Formula, Symmetry, Theory, Remark, Result
RuMg3Y10, P63/mmc, r2SCAN, -, ΔHf -0.13 eV atom⁻¹
Sn2RhCoLa, P4/nmm, r2SCAN, -, worst-axis resistivity scaling figure of merit ρ0 × λ 71.7 ×10⁻¹⁶ Ω m²
GaIn8Ag2, C2/m, r2SCAN, -, plasma energy ħω_p 6.33 eV; r.m.s. Fermi speed 10.1 ×10⁵ m/s; ρ·λ 12.9 ×10⁻¹⁶ Ω m²; min. plasma freq. 5.94 eV; highest plasma frequency ωp in any direction 6.64 eV; resistivity scaling figure of merit ρλ for the best axis 12.1 ×10⁻¹⁶ Ω m²
UHg3Te2Cl6, P21/c, r2SCAN+rVV10, -, bulk modulus B 20 GPa
C12H36I4O6S6Zn, R-3, r2SCAN+rVV10, -, "n(Zn 3d) per atom summed over filled states 10; zinc 3d band centre (filled states only, valence band top at zero) -4.55 eV; n(H 1s) per atom summed over filled states 0.6; hydrogen 1s band centre (filled states only, valence band top at zero) -5.73 eV; n(C 2p) per atom summed over filled states 3.4; carbon 2p band centre (filled states only, valence band top at zero) -5.60 eV"
Ni2HfSc, Fm-3m, r2SCAN, "metallic, and in good metals electrons carry most of the heat", ratio of bulk modulus to shear modulus 2.73; speed of longitudinal sound waves 4.82 km/s; shear-wave speed cs 2.39 km/s; mean sound velocity vm 2.68 km/s; Debye temperature TD 319 K; minimal lattice thermal conductivity (k_min) 0.85 W m-1 K-1
Sn2Ni2ScLa, P-3m1, r2SCAN, -, dNN(Ni–Sn) 2.58 Å; dNN(Sc–Ni) 2.85 Å; dNN(La–Sn) 3.33 Å
Cu3MnTi8, P4/mmm, r2SCAN, -, reflectance at 450 nm 55 %; reflectance at 550 nm 60 %; reflectance at 633 nm 60 %; reflectance at 650 nm 60 %
Pu2CsCl6, C2/m, r2SCAN+U, -, atomic volume 39.1 Å3/atom
TaFe3, Fm-3m, r2SCAN+SOC, -, magnetization due to electron spin 1.31 T
Pt7HfCa2As3, I-4m2, r2SCAN, -, ratio of absorption cross-section to particle volume for a small sphere suspended in water at wavelengths of 400 to 700 nm 15 μm²/μm³; ratio of absorption cross-section to particle volume for a small sphere suspended in water at wavelengths of 700 to 1350 nm 4.8 μm²/μm³
SnAu2Y, Fm-3m, r2SCAN, -, theoretical Eg (with SOC) 0.00 eV